DFT results

LuPtSn(10-10) surface (P-62m, #189), 12.8 Å film / r2SCAN / theoretical VBM–CBM gap 0.00 eV
ordered Sc0.25In0.5Al0.25N(11-20) surface (R3m, #160), 4.7 Å film / HSE06 (remark: doubtful: the run may have ended in a false, metastable or unconverged electronic or spin state) / theoretical VBM–CBM gap 0.00 eV
Au3Ag5(100) surface (I-4m2, #119), 8.1 Å film / PBEsol / theoretical VBM–CBM gap 0.00 eV
KNa2CrO4(100) surface (I-42m, #121), 5.7 Å film / HSE06 / theoretical VBM–CBM gap 2.58 eV
Ti2VMo2, (0001) film, about 14 Å thick (on the ordered crystal's own axes), with Hf for the outermost Ti / HSE06 / theoretical VBM–CBM gap 0.00 eV
FeZn2 (I4/mmm), (110) surface, 3.6 Å film / LDA / theoretical VBM–CBM gap 0.00 eV
TiNiSnS3 (P21/m, #11), 2D sheet, 1 layer / HSE06 / theoretical VBM–CBM gap 0.00 eV
Ba2HgAsSb (P21/m, #11) / HSE12s / theoretical VBM–CBM gap 0.71 eV
ordered MoSe0.5Te1.5 (C2/m, #12), 2D sheet, 1 layer / HSE12 / theoretical VBM–CBM gap 1.74 eV
Cd2ZnSe3, (110)-oriented slab, about 8 Å thick ({21-30} on the underlying hexagonal axes) / vdW-DF2 / theoretical VBM–CBM gap 1.48 eV
TiSn4S5Se5 (Cm, #8), 2D sheet, 2 layers / HSE06+D3(BJ) / theoretical VBM–CBM gap 0.94 eV
ordered ZnS0.25Se0.75 (P3m1, #156) / PBEsol / theoretical VBM–CBM gap 1.34 eV